Q: What does r²SCAN give for the (0001) surface of Zr3Sn2N2 (R-3m) (slab: large)?
A: The energy of hydrogen adsorption with the regularized-restored SCAN (r²SCAN) functional is 0.01 eV.

Task: estimate the r²SCAN result for a (100)-oriented surface of Ti2TaC3 (No. 65) (slab: large).
Answer: energy of hydrogen adsorption with the regularized-restored SCAN (r²SCAN) functional 0.20 eV

Q: What does r²SCAN give for a (001)-oriented surface of Ca3LaFe8As8 (No. 123) (slab: large)?
A: The energy of hydrogen adsorption with the regularized-restored SCAN (r²SCAN) functional is 0.30 eV, the CO adsorption energy (r2SCAN) is -0.60 eV and the r2SCAN adsorption energy of H relative to that of CO is 0.90 eV.

Q: What does r²SCAN give for a (103)-oriented surface of Pt3ZnGa2 (No. 123) (slab: large)?
A: The energy of hydrogen adsorption with the regularized-restored SCAN (r²SCAN) functional is -0.19 eV, the CH3 adsorption energy (r2SCAN) is 0.77 eV and the r2SCAN adsorption energy of H relative to that of CH3 is -0.96 eV.

Q: What does r²SCAN give for a (0001)-oriented surface of SrNi (No. 194) (slab: large)?
A: The energy of hydrogen adsorption with the regularized-restored SCAN (r²SCAN) functional is -0.61 eV, the CO adsorption energy (r2SCAN) is -0.87 eV and the r2SCAN adsorption energy of H relative to that of CO is 0.26 eV.

Task: estimate the r²SCAN result for a (110)-oriented surface of Ni2GaAl (No. 225) (slab: large).
Answer: energy of hydrogen adsorption with the regularized-restored SCAN (r²SCAN) functional -0.43 eV

Task: estimate the r²SCAN result for the (011) surface of Co3NiGe4 (Pm) (slab: large).
Answer: energy of hydrogen adsorption with the regularized-restored SCAN (r²SCAN) functional -0.39 eV, energy of sulfur adsorption with the regularized-restored SCAN (r²SCAN) functional -1.31 eV and hydrogen adsorption energy minus sulfur adsorption energy with the r2SCAN meta-GGA functional 0.92 eV

Q: What does r²SCAN give for a (100)-oriented surface of Ag13Cu10Te3I21 (No. 25) (slab: large)?
A: The energy of hydrogen adsorption with the regularized-restored SCAN (r²SCAN) functional is -0.05 eV, the CO adsorption energy (r2SCAN) is -0.75 eV and the r2SCAN adsorption energy of H relative to that of CO is 0.70 eV.

Q: What does r²SCAN give for a (110)-oriented surface of NiCuZn2 (No. 225) (slab: large)?
A: The energy of hydrogen adsorption with the regularized-restored SCAN (r²SCAN) functional is -0.39 eV, the CH3 adsorption energy (r2SCAN) is 0.86 eV and the r2SCAN adsorption energy of H relative to that of CH3 is -1.25 eV.

Q: What does r²SCAN give for a (001)-oriented surface of WNi6Sb (No. 11) (slab: large)?
A: The energy of hydrogen adsorption with the regularized-restored SCAN (r²SCAN) functional is -0.76 eV, the energy of chlorine adsorption with the regularized-restored SCAN (r²SCAN) functional is -1.22 eV and the hydrogen adsorption energy minus chlorine adsorption energy with the r2SCAN meta-GGA functional is 0.45 eV.

Task: estimate the r²SCAN result for a (0001)-oriented surface of 1T-TiTe2 (No. 164) (slab: large).
Answer: energy of hydrogen adsorption with the regularized-restored SCAN (r²SCAN) functional 0.83 eV, OOH adsorption energy (r2SCAN) 5.00 eV and r2SCAN adsorption energy of H relative to that of OOH -4.17 eV

Q: What does r²SCAN give for a (100)-oriented surface of Nb3Cu2Tl2 (No. 123) (slab: large)?
A: The energy of hydrogen adsorption with the regularized-restored SCAN (r²SCAN) functional is -1.06 eV.

Q: What does r²SCAN give for a (113)-oriented surface of Fe3Pd8 (No. 12)?
A: The energy of hydrogen adsorption with the regularized-restored SCAN (r²SCAN) functional is -0.55 eV, the energy of oxygen adsorption with the regularized-restored SCAN (r²SCAN) functional is 0.53 eV and the hydrogen adsorption energy minus oxygen adsorption energy with the r2SCAN meta-GGA functional is -1.08 eV.

Task: estimate the r²SCAN result for a (32-1)-oriented surface of NbCu2Au15In2 (No. 12).
Answer: energy of hydrogen adsorption with the regularized-restored SCAN (r²SCAN) functional -0.27 eV

Task: estimate the r²SCAN result for the (111) surface of Ni21Sn2B6 (Fm-3m) (slab: large).
Answer: energy of hydrogen adsorption with the regularized-restored SCAN (r²SCAN) functional -0.78 eV, CH3 adsorption energy (r2SCAN) 0.13 eV and r2SCAN adsorption energy of H relative to that of CH3 -0.91 eV

Q: What does r²SCAN give for a (011)-oriented surface of Ti12Mo4N15 (No. 42)?
A: The energy of hydrogen adsorption with the regularized-restored SCAN (r²SCAN) functional is -0.48 eV, the energy of nitrogen adsorption with the regularized-restored SCAN (r²SCAN) functional is -1.75 eV and the hydrogen adsorption energy minus nitrogen adsorption energy with the r2SCAN meta-GGA functional is 1.27 eV.

Task: estimate the r²SCAN result for a (001)-oriented surface of YCoC (No. 131) (slab: large).
Answer: energy of hydrogen adsorption with the regularized-restored SCAN (r²SCAN) functional -0.73 eV

Q: What does r²SCAN give for a (110)-oriented surface of B2 RhIn (slab: large)?
A: The energy of hydrogen adsorption with the regularized-restored SCAN (r²SCAN) functional is -0.44 eV, the energy of sulfur adsorption with the regularized-restored SCAN (r²SCAN) functional is -1.16 eV and the hydrogen adsorption energy minus sulfur adsorption energy with the r2SCAN meta-GGA functional is 0.72 eV.

Q: What does r²SCAN give for a (001)-oriented surface of HfPt6Ag (No. 123)?
A: The energy of hydrogen adsorption with the regularized-restored SCAN (r²SCAN) functional is -0.60 eV, the OH adsorption energy (r2SCAN) is 0.24 eV and the r2SCAN adsorption energy of H relative to that of OH is -0.84 eV.

Q: What does r²SCAN give for a (001)-oriented surface of Ti6Mo2N7 (No. 123) (slab: large)?
A: The energy of hydrogen adsorption with the regularized-restored SCAN (r²SCAN) functional is 0.17 eV, the energy of nitrogen adsorption with the regularized-restored SCAN (r²SCAN) functional is 1.04 eV and the hydrogen adsorption energy minus nitrogen adsorption energy with the r2SCAN meta-GGA functional is -0.87 eV.

Q: What does r²SCAN give for a (103)-oriented surface of Fe2Co (No. 139) (slab: large)?
A: The energy of hydrogen adsorption with the regularized-restored SCAN (r²SCAN) functional is -0.70 eV, the energy of nitrogen adsorption with the regularized-restored SCAN (r²SCAN) functional is -0.94 eV and the hydrogen adsorption energy minus nitrogen adsorption energy with the r2SCAN meta-GGA functional is 0.24 eV.

Q: What does r²SCAN give for a (110)-oriented surface of ε-Ti2N?
A: The energy of hydrogen adsorption with the regularized-restored SCAN (r²SCAN) functional is -1.30 eV.

Task: estimate the r²SCAN result for Ni2PtCu2Al5 (R-3m).
Answer: energy of hydrogen adsorption with the regularized-restored SCAN (r²SCAN) functional -0.15 eV, CH3 adsorption energy (r2SCAN) 0.83 eV and r2SCAN adsorption energy of H relative to that of CH3 -0.98 eV

Task: estimate the r²SCAN result for the (101) surface of MnP-type FeAs (Pnma) (slab: large).
Answer: energy of hydrogen adsorption with the regularized-restored SCAN (r²SCAN) functional -0.21 eV, CO adsorption energy (r2SCAN) -1.24 eV and r2SCAN adsorption energy of H relative to that of CO 1.03 eV